Within hybrid DFT (HSE06), Ag₃Cd₂HgP₃S₁₂ in C2 is found to have an energy of mixing from AgHgPS4 and AgCdPS4 in the I-4 structure of -0.036 meV/atom.